Relaxed structures from a DFT study of (CH3)2NNH2 adsorbed on Mo(110) precovered with 2.3 (Cp) per nm²

They can include metastable forms and reference structures, such as a clean host or a free molecule. Learned potentials proposed many of the starting structures, and made any amorphous part.

A slab (C22H28Mo100N2), relaxed in rev-vdW-DF2 with the first 50 atoms held:
152
Lattice="13.6343 0 0 -4.5448 12.8545 0 0 0 25" pbc="T T F"
Mo 0 0 6
Mo 2.727 0 6
Mo 5.454 0 6
Mo 8.181 0 6
Mo 10.907 0 6
Mo -0.909 2.571 6
Mo 1.818 2.571 6
Mo 4.545 2.571 6
Mo 7.272 2.571 6
Mo 9.998 2.571 6
Mo -1.818 5.142 6
Mo 0.909 5.142 6
Mo 3.636 5.142 6
Mo 6.363 5.142 6
Mo 9.089 5.142 6
Mo -2.727 7.713 6
Mo 0 7.713 6
Mo 2.727 7.713 6
Mo 5.454 7.713 6
Mo 8.181 7.713 6
Mo -3.636 10.284 6
Mo -0.909 10.284 6
Mo 1.818 10.284 6
Mo 4.545 10.284 6
Mo 7.272 10.284 6
Mo 0.909 1.286 8.226
Mo 3.636 1.286 8.226
Mo 6.363 1.286 8.226
Mo 9.089 1.286 8.226
Mo 11.816 1.286 8.226
Mo 0 3.856 8.226
Mo 2.727 3.856 8.226
Mo 5.454 3.856 8.226
Mo 8.181 3.856 8.226
Mo 10.907 3.856 8.226
Mo -0.909 6.427 8.226
Mo 1.818 6.427 8.226
Mo 4.545 6.427 8.226
Mo 7.272 6.427 8.226
Mo 9.999 6.427 8.226
Mo -1.818 8.998 8.226
Mo 0.909 8.998 8.226
Mo 3.636 8.998 8.226
Mo 6.363 8.998 8.226
Mo 9.089 8.998 8.226
Mo -2.727 11.569 8.226
Mo 0 11.569 8.226
Mo 2.727 11.569 8.226
Mo 5.454 11.569 8.226
Mo 8.181 11.569 8.226
Mo -0.891 2.581 10.438
Mo 7.275 2.576 10.427
Mo 0.915 5.156 10.404
Mo 2.738 7.731 10.435
Mo 10.882 7.722 10.446
Mo -3.625 10.276 10.426
Mo -0.909 10.28 10.447
Mo 1.818 10.283 10.446
Mo 4.541 10.306 10.43
Mo 0.895 12.841 10.447
Mo 6.363 12.843 10.416
Mo 0.002 -0.001 10.482
Mo 2.722 0.006 10.464
Mo 8.173 0.011 10.466
Mo 1.843 2.564 10.46
Mo 4.565 2.56 10.451
Mo 10.021 2.555 10.471
Mo 9.086 5.133 10.479
Mo 3.617 5.153 10.463
Mo 6.338 5.155 10.464
Mo 11.807 5.162 10.45
Mo -0.009 7.71 10.476
Mo 5.471 7.72 10.469
Mo 8.198 7.683 10.47
Mo 7.288 10.258 10.473
Mo 9.121 1.265 12.538
Mo 2.767 3.816 12.543
Mo 8.168 3.811 12.512
Mo 5.409 3.874 12.546
Mo -0.995 6.424 12.543
Mo -0.01 3.834 12.563
Mo 0.94 8.957 12.65
Mo 3.617 8.977 12.62
Mo 6.376 8.977 12.574
Mo 5.45 11.546 12.556
Mo 0.055 11.613 12.602
Mo 8.123 11.579 12.561
Mo 11.808 1.244 12.721
Mo 0.925 1.341 12.695
Mo 3.667 1.26 12.71
Mo 6.412 1.334 12.683
Mo 10.966 3.841 12.696
Mo 10.002 6.337 12.681
Mo 1.785 6.378 12.674
Mo 7.21 6.43 12.685
Mo 4.526 6.454 12.71
Mo -1.816 8.995 12.671
Mo 9.106 9.011 12.702
Mo -2.747 11.558 12.671
Mo 2.708 11.589 12.659
C 9.31 10.873 14.541
C 0.154 2.821 14.626
C -1.082 3.684 14.629
C 3.722 7.802 14.643
C 2.499 8.683 14.634
C 1.149 11.893 14.63
C -0.041 12.823 14.633
C 5.044 1.345 14.739
C -0.319 1.418 14.748
C 3.223 6.404 14.729
C 1.328 7.772 14.714
C 2.346 12.768 14.71
C 11.399 2.762 14.763
H 8.412 3.979 14.774
C -2.878 9.064 14.804
C 9.315 9.414 14.837
C -2.088 10.285 14.797
C -2.983 11.433 14.808
H 8.409 11.446 14.849
C 6.478 1.285 14.911
C 11.882 1.408 14.948
C 1.784 6.41 14.902
N 9.239 6.395 14.868
N 7.821 6.014 14.953
H 3.819 5.585 15.145
H 9.26 7.406 15.053
H 0.362 8.086 15.124
H 3.309 12.422 15.102
H 0.296 0.645 15.208
H 4.461 2.17 15.157
H 1.013 3.145 15.224
H 10.451 3.064 15.22
H -1.062 4.614 15.208
H -1.08 10.326 15.209
H 4.556 8.119 15.275
H -2.482 8.156 15.268
H 2.522 9.572 15.272
H 1.098 11.017 15.287
H -0.879 12.551 15.277
H 7.081 2.033 15.419
H 6.729 4.276 15.378
C 7.769 4.622 15.419
H 1.217 5.628 15.405
H -2.797 12.31 15.431
H 11.335 0.627 15.474
H 7.049 7.887 15.546
H 9.772 5.912 15.611
H 8.679 9.077 15.665
C 7.096 6.86 15.929
H 6.073 6.471 16.012
H 8.159 4.543 16.456
H 7.59 6.825 16.92

A slab (C22H28Mo100N2), relaxed in rev-vdW-DF2 with the first 50 atoms held:
152
Lattice="13.6343 0 0 -4.5448 12.8545 0 0 0 25" pbc="T T F"
Mo 0 0 6
Mo 2.727 0 6
Mo 5.454 0 6
Mo 8.181 0 6
Mo 10.907 0 6
Mo -0.909 2.571 6
Mo 1.818 2.571 6
Mo 4.545 2.571 6
Mo 7.272 2.571 6
Mo 9.998 2.571 6
Mo -1.818 5.142 6
Mo 0.909 5.142 6
Mo 3.636 5.142 6
Mo 6.363 5.142 6
Mo 9.089 5.142 6
Mo -2.727 7.713 6
Mo 0 7.713 6
Mo 2.727 7.713 6
Mo 5.454 7.713 6
Mo 8.181 7.713 6
Mo -3.636 10.284 6
Mo -0.909 10.284 6
Mo 1.818 10.284 6
Mo 4.545 10.284 6
Mo 7.272 10.284 6
Mo 0.909 1.286 8.226
Mo 3.636 1.286 8.226
Mo 6.363 1.286 8.226
Mo 9.089 1.286 8.226
Mo 11.816 1.286 8.226
Mo 0 3.856 8.226
Mo 2.727 3.856 8.226
Mo 5.454 3.856 8.226
Mo 8.181 3.856 8.226
Mo 10.907 3.856 8.226
Mo -0.909 6.427 8.226
Mo 1.818 6.427 8.226
Mo 4.545 6.427 8.226
Mo 7.272 6.427 8.226
Mo 9.999 6.427 8.226
Mo -1.818 8.998 8.226
Mo 0.909 8.998 8.226
Mo 3.636 8.998 8.226
Mo 6.363 8.998 8.226
Mo 9.089 8.998 8.226
Mo -2.727 11.569 8.226
Mo 0 11.569 8.226
Mo 2.727 11.569 8.226
Mo 5.454 11.569 8.226
Mo 8.181 11.569 8.226
Mo -0.891 2.582 10.438
Mo 7.275 2.577 10.427
Mo 0.915 5.156 10.404
Mo 2.738 7.731 10.435
Mo 10.882 7.722 10.446
Mo -3.624 10.276 10.426
Mo -0.909 10.28 10.447
Mo 1.819 10.284 10.446
Mo 4.541 10.306 10.431
Mo 0.895 12.841 10.447
Mo 6.363 12.843 10.416
Mo 0.002 -0.001 10.482
Mo 2.722 0.006 10.464
Mo 8.173 0.011 10.466
Mo 1.843 2.564 10.46
Mo 4.566 2.56 10.451
Mo 10.021 2.555 10.471
Mo 9.086 5.133 10.479
Mo 3.617 5.153 10.463
Mo 6.338 5.155 10.464
Mo 11.807 5.162 10.45
Mo -0.009 7.71 10.476
Mo 5.471 7.72 10.469
Mo 8.198 7.683 10.47
Mo 7.288 10.258 10.473
Mo 9.121 1.265 12.538
Mo 2.767 3.816 12.543
Mo 8.168 3.811 12.512
Mo 5.409 3.874 12.546
Mo -0.995 6.424 12.543
Mo -0.01 3.834 12.563
Mo 0.94 8.957 12.65
Mo 3.617 8.977 12.62
Mo 6.376 8.978 12.574
Mo 5.45 11.547 12.556
Mo 0.055 11.613 12.602
Mo 8.123 11.579 12.561
Mo 11.808 1.244 12.721
Mo 0.924 1.341 12.694
Mo 3.667 1.26 12.71
Mo 6.412 1.335 12.683
Mo 10.966 3.841 12.695
Mo 10.002 6.337 12.681
Mo 1.784 6.378 12.674
Mo 7.21 6.431 12.686
Mo 4.526 6.454 12.71
Mo -1.815 8.995 12.67
Mo 9.107 9.011 12.703
Mo -2.746 11.559 12.67
Mo 2.708 11.59 12.659
C 9.311 10.872 14.541
C 0.153 2.821 14.626
C -1.084 3.682 14.628
C 3.722 7.801 14.643
C 2.5 8.684 14.635
C 1.15 11.895 14.63
C -0.04 12.825 14.633
C 5.044 1.346 14.738
C -0.318 1.419 14.748
C 3.221 6.403 14.729
C 1.328 7.774 14.715
C 2.347 12.77 14.71
C 11.398 2.759 14.762
H 8.403 3.983 14.779
C -2.873 9.066 14.804
C 9.32 9.414 14.837
C -2.085 10.288 14.797
C -2.982 11.434 14.807
H 8.41 11.444 14.849
C 6.479 1.287 14.911
C 11.883 1.406 14.948
C 1.782 6.412 14.902
N 9.241 6.396 14.867
N 7.821 6.02 14.954
H 3.816 5.584 15.145
H 9.267 7.406 15.057
H 0.363 8.09 15.125
H 3.31 12.424 15.102
H 0.298 0.646 15.209
H 4.462 2.172 15.157
H 1.012 3.147 15.225
H 10.448 3.059 15.216
H -1.066 4.613 15.207
H -1.077 10.331 15.208
H 4.557 8.117 15.275
H -2.475 8.159 15.268
H 2.525 9.572 15.272
H 1.099 11.019 15.288
H -0.878 12.553 15.277
H 7.081 2.036 15.418
H 6.723 4.287 15.381
C 7.763 4.629 15.423
H 1.214 5.63 15.405
H -2.797 12.312 15.429
H 11.337 0.624 15.474
H 7.053 7.896 15.545
H 9.774 5.907 15.606
H 8.685 9.077 15.667
C 7.1 6.87 15.93
H 6.076 6.483 16.016
H 8.151 4.552 16.461
H 7.595 6.837 16.919

A slab (C22H28Mo100N2), relaxed in rev-vdW-DF2 with the first 50 atoms held:
152
Lattice="13.6343 0 0 -4.5448 12.8545 0 0 0 25" pbc="T T F"
Mo 0 0 6
Mo 2.727 0 6
Mo 5.454 0 6
Mo 8.181 0 6
Mo 10.907 0 6
Mo -0.909 2.571 6
Mo 1.818 2.571 6
Mo 4.545 2.571 6
Mo 7.272 2.571 6
Mo 9.998 2.571 6
Mo -1.818 5.142 6
Mo 0.909 5.142 6
Mo 3.636 5.142 6
Mo 6.363 5.142 6
Mo 9.089 5.142 6
Mo -2.727 7.713 6
Mo 0 7.713 6
Mo 2.727 7.713 6
Mo 5.454 7.713 6
Mo 8.181 7.713 6
Mo -3.636 10.284 6
Mo -0.909 10.284 6
Mo 1.818 10.284 6
Mo 4.545 10.284 6
Mo 7.272 10.284 6
Mo 0.909 1.286 8.226
Mo 3.636 1.286 8.226
Mo 6.363 1.286 8.226
Mo 9.089 1.286 8.226
Mo 11.816 1.286 8.226
Mo 0 3.856 8.226
Mo 2.727 3.856 8.226
Mo 5.454 3.856 8.226
Mo 8.181 3.856 8.226
Mo 10.907 3.856 8.226
Mo -0.909 6.427 8.226
Mo 1.818 6.427 8.226
Mo 4.545 6.427 8.226
Mo 7.272 6.427 8.226
Mo 9.999 6.427 8.226
Mo -1.818 8.998 8.226
Mo 0.909 8.998 8.226
Mo 3.636 8.998 8.226
Mo 6.363 8.998 8.226
Mo 9.089 8.998 8.226
Mo -2.727 11.569 8.226
Mo 0 11.569 8.226
Mo 2.727 11.569 8.226
Mo 5.454 11.569 8.226
Mo 8.181 11.569 8.226
Mo 2.728 0.019 10.415
Mo 8.201 0.009 10.431
Mo 4.539 2.565 10.406
Mo 9.994 2.588 10.433
Mo -1.806 5.119 10.436
Mo 6.348 5.128 10.444
Mo 8.177 7.697 10.409
Mo 1.837 10.297 10.406
Mo -0.896 2.552 10.479
Mo 1.804 2.586 10.464
Mo 7.282 2.56 10.463
Mo 0.876 5.141 10.452
Mo 3.612 5.148 10.467
Mo 9.082 5.151 10.466
Mo -2.717 7.699 10.48
Mo -0.009 7.705 10.479
Mo 2.741 7.707 10.477
Mo 5.468 7.707 10.468
Mo -0.915 10.281 10.47
Mo 4.529 10.287 10.464
Mo 7.253 10.275 10.456
Mo 9.999 10.27 10.465
Mo -4.518 12.833 10.468
Mo 0.924 12.838 10.464
Mo 6.377 12.849 10.471
Mo 3.641 1.305 12.545
Mo 11.789 1.266 12.524
Mo 2.722 3.871 12.547
Mo 10.058 6.399 12.55
Mo 0.961 9.094 12.545
Mo 6.299 1.267 12.571
Mo 5.48 3.869 12.613
Mo 10.933 3.867 12.559
Mo 3.644 8.968 12.589
Mo 6.33 9.019 12.556
Mo 9.122 8.99 12.565
Mo -0.019 11.589 12.558
Mo 0.945 1.261 12.662
Mo 9.107 1.319 12.689
Mo -0.015 3.829 12.664
Mo 8.149 3.859 12.689
Mo 4.582 6.372 12.706
Mo -0.878 6.5 12.686
Mo 7.305 6.458 12.672
Mo -2.665 11.589 12.659
Mo 2.757 11.619 12.69
Mo 5.466 11.573 12.699
Mo 1.823 6.402 12.754
Mo -1.875 8.973 12.845
Mo 8.167 11.494 12.765
C 7.216 0.385 14.629
C 6.593 4.139 14.644
C 5.365 5.022 14.645
C 7.758 5.054 14.739
C 5.86 6.419 14.746
C 0.299 6.586 14.67
C -0.532 7.855 14.663
C 1.812 8.393 14.655
C 0.466 8.972 14.704
C 10.031 9.247 14.65
C 8.679 9.925 14.653
C -2.594 10.343 14.712
C 8.533 1.05 14.792
N 0.36 1.695 14.824
C 4.231 11.53 14.787
C -3.325 11.628 14.816
C 4.972 12.808 14.758
H 6.277 0.896 14.917
H 13.055 1.265 14.859
C 7.296 6.413 14.914
C 1.728 6.931 14.852
C 8.86 11.363 14.894
C 2.803 11.806 14.874
N 0.212 3.124 15.102
H 2.677 8.943 15.057
H 7.835 9.416 15.132
H 10.487 0.047 15.249
H 2.309 3.297 15.152
H 8.722 4.742 15.152
H -0.102 5.732 15.214
H 5.256 7.229 15.167
H 4.664 10.621 15.209
H 6.574 3.241 15.269
H 4.518 4.715 15.268
H 10.142 8.372 15.303
H 0.265 9.883 15.273
H -1.703 10.235 15.336
H 11.776 2.97 15.444
H 7.867 7.198 15.409
H -1.334 7.869 15.415
H 2.093 11.197 15.434
H -2.85 12.411 15.415
H 8.664 1.898 15.47
H 0.921 1.258 15.577
H 2.36 6.439 15.598
H 8.216 11.879 15.618
C 1.444 3.534 15.798
C -0.961 3.317 15.981
H 1.412 4.609 15.993
H -1.079 4.386 16.199
H 1.544 2.991 16.76
H -0.835 2.761 16.931

A slab (C22H28Mo100N2), relaxed in rev-vdW-DF2 with the first 50 atoms held:
152
Lattice="13.6343 0 0 -4.5448 12.8545 0 0 0 25" pbc="T T F"
Mo 0 0 6
Mo 2.727 0 6
Mo 5.454 0 6
Mo 8.181 0 6
Mo 10.907 0 6
Mo -0.909 2.571 6
Mo 1.818 2.571 6
Mo 4.545 2.571 6
Mo 7.272 2.571 6
Mo 9.998 2.571 6
Mo -1.818 5.142 6
Mo 0.909 5.142 6
Mo 3.636 5.142 6
Mo 6.363 5.142 6
Mo 9.089 5.142 6
Mo -2.727 7.713 6
Mo 0 7.713 6
Mo 2.727 7.713 6
Mo 5.454 7.713 6
Mo 8.181 7.713 6
Mo -3.636 10.284 6
Mo -0.909 10.284 6
Mo 1.818 10.284 6
Mo 4.545 10.284 6
Mo 7.272 10.284 6
Mo 0.909 1.286 8.226
Mo 3.636 1.286 8.226
Mo 6.363 1.286 8.226
Mo 9.089 1.286 8.226
Mo 11.816 1.286 8.226
Mo 0 3.856 8.226
Mo 2.727 3.856 8.226
Mo 5.454 3.856 8.226
Mo 8.181 3.856 8.226
Mo 10.907 3.856 8.226
Mo -0.909 6.427 8.226
Mo 1.818 6.427 8.226
Mo 4.545 6.427 8.226
Mo 7.272 6.427 8.226
Mo 9.999 6.427 8.226
Mo -1.818 8.998 8.226
Mo 0.909 8.998 8.226
Mo 3.636 8.998 8.226
Mo 6.363 8.998 8.226
Mo 9.089 8.998 8.226
Mo -2.727 11.569 8.226
Mo 0 11.569 8.226
Mo 2.727 11.569 8.226
Mo 5.454 11.569 8.226
Mo 8.181 11.569 8.226
Mo -0.006 0.028 10.436
Mo 1.812 2.567 10.418
Mo 4.522 2.574 10.434
Mo 9.981 2.561 10.437
Mo 11.817 5.132 10.415
Mo 5.467 7.718 10.415
Mo 1.82 10.288 10.433
Mo 7.294 10.298 10.436
Mo 3.641 12.829 10.427
Mo 2.708 0.007 10.468
Mo 5.453 0.001 10.453
Mo -0.91 2.573 10.479
Mo 7.254 2.574 10.459
Mo 0.915 5.136 10.473
Mo 3.628 5.139 10.472
Mo 6.379 5.138 10.465
Mo 9.111 5.141 10.462
Mo -0.004 7.698 10.459
Mo 2.717 7.716 10.491
Mo 8.162 7.722 10.464
Mo 10.89 7.71 10.464
Mo -3.622 10.28 10.455
Mo -0.889 10.272 10.464
Mo 4.561 10.264 10.475
Mo 6.364 12.852 10.458
Mo 3.665 1.28 12.547
Mo 0.061 3.842 12.544
Mo 9.966 6.459 12.541
Mo -2.695 11.555 12.533
Mo 6.349 1.272 12.567
Mo 9.105 1.282 12.609
Mo -0.863 6.445 12.601
Mo 7.279 6.381 12.577
Mo 4.584 6.47 12.579
Mo 3.614 9.011 12.552
Mo -0.003 11.598 12.577
Mo 2.732 11.582 12.557
Mo 8.182 11.561 12.604
Mo 0.91 1.331 12.688
Mo 11.796 1.311 12.663
Mo 8.216 3.79 12.688
Mo 2.771 3.926 12.658
Mo 10.933 3.889 12.682
Mo -1.829 8.957 12.69
Mo 0.929 9.04 12.714
Mo 6.358 9.002 12.688
Mo 9.079 9.022 12.707
Mo 5.468 11.541 12.652
Mo 5.47 3.808 12.752
Mo 1.768 6.387 12.827
C 10.11 1.581 14.647
C 8.907 2.485 14.638
C 5.515 5.604 14.647
C -1.108 7.535 14.644
C 11.298 2.464 14.73
C 3.948 3.85 14.67
C 9.432 3.869 14.746
C 3.165 5.145 14.687
C 4.194 6.23 14.733
C 0.169 6.729 14.681
C 7.815 9.021 14.742
C 8.367 10.399 14.661
C 5.986 10.468 14.739
C 7.192 11.329 14.678
C 1.276 7.721 14.795
C -0.711 8.953 14.765
C 10.868 3.83 14.921
C 5.388 4.148 14.857
C 0.715 9.048 14.949
C 6.379 9.088 14.918
H -3.62 12.775 14.932
N 1.217 0.907 15.004
H 6.414 6.125 15.018
H 12.247 2.105 15.144
H -1.379 9.731 15.148
H 5.023 10.823 15.127
H 2.231 0.882 15.243
H 8.03 2.191 15.222
H 3.553 2.969 15.183
H 8.843 4.692 15.163
H -1.97 7.173 15.216
H 8.389 8.187 15.158
H 10.071 0.687 15.278
H 0.74 3.393 15.268
H 0.178 5.845 15.33
H 4.049 7.121 15.349
H 2.208 7.49 15.309
H 9.249 10.645 15.263
H 7.243 12.231 15.295
H 11.454 4.606 15.412
H 2.345 5.196 15.417
H 5.785 8.336 15.434
H 1.22 9.876 15.442
H 6.006 3.614 15.584
N 0.441 1.489 16.076
C 0.808 2.886 16.248
H 1.843 3.009 16.635
H 0.109 3.351 16.958
H -4.263 12.541 17.145
C 0.612 0.723 17.305
H 1.669 0.717 17.652
H -0.014 1.169 18.091
